Calculated properties

SiO2(101) (α-cristobalite, 4.9 single silanols/nm²), band of the O-H stretch of OH bonded to Hf (the 3rd highest in wavenumber of 3 such; one mode per cell) at the reacting site before the step Hf-O-H* + SiCl4 → Hf-O-SiCl3* + HCl (earlier: HfCl4 binds at O-H and loses Cl as HCl, then H2O replaces the grafted group's Cl with OH, releasing HCl (three times)), in-plane cell area of 1.6 nm² by PBEsol (remark: not checked against measurements; rough, from few k-points) → infrared intensity (per cell, summed over both in-plane directions) 51 km/mol
otherwise H-covered Si(110), band of the bend of SiH bonded to Ge and two Si (2 modes per cell) at the reacting site after the step SiH2Cl2(g) → SiH2Cl* + Cl* (at two bonded surface atoms (bare Ge and bare Ge)), 1.3 nm² cell by PBEsol (remark: not checked against measurements; the product may have lower forms; rough, from few k-points) → infrared intensity (per cell, summed over both in-plane directions) 580 km/mol